Simulation summary

orthorhombic ordered Cd0.25Hg0.75Br2 in Pmm2; PBE+D3(BJ); electron effective mass: 0.26 m_e
orthorhombic ordered K2Na2OI1.5Cl0.5 in Amm2; DFT (r2SCAN); electron effective mass: 0.37 m_e
monoclinic titanium orthosilicate (TiSiO4) in P2; DFT (PBE) (remark: doubtful); electron effective mass: 5.32 m_e
monoclinic ordered Hf0.5Ti0.5GeTe4 in Cm; r²SCAN+rVV10 (remark: doubtful: the gap is so narrow that the bands may be inverted); electron effective mass: 0.44 m_e
rhombohedral indium monotelluride (InTe) in R3m; PBE+D3(BJ) (remark: doubtful: the gap is so narrow that the bands may be inverted); electron effective mass: 0.05 m_e [expt.: InTe (tetragonal, I4/mcm): electron mass = 0.09 m_e]
Ca4Hf3ZrS12 in Pm; DFT (PBEsol); electron effective mass: 0.47 m_e
orthorhombic ordered GaP0.8Sb0.2 in Imm2; DFT (PBEsol); electron effective mass: 0.07 m_e
tetragonal SnTiHf4Si2O16 in P-4m2; DFT (PBE); electron effective mass: 0.74 m_e
monoclinic Nb2Se3SBr4 in Cm; SCAN (remark: doubtful); electron effective mass: 1.41 m_e
orthorhombic indium oxychloride (InOCl) in Pmmn; PBE+D3(BJ); electron effective mass: 0.33 m_e
Cu3TaSe3S in R3m; DFT (PBEsol); electron effective mass: 1.11 m_e
monoclinic gallium selenide (GaSe) in C2/m, two-dimensional (2D) nanosheet, 1-layer slab; DFT (r2SCAN); electron effective mass: 0.27 m_e
orthorhombic TiZrPbSrO6 in Pmm2; rSCAN (remark: doubtful); electron effective mass: 0.82 m_e
rhombohedral ordered InSe0.5S0.5 in R3m; PBE+D3(BJ); electron effective mass: 0.10 m_e
monoclinic BiSnSbTe4 in C2/m, two-dimensional (2D) nanosheet, 1-layer slab; DFT (PBE); electron effective mass: 0.11 m_e
HfZrTiGeO8 in I-4; DFT (PBE); electron effective mass: 2.61 m_e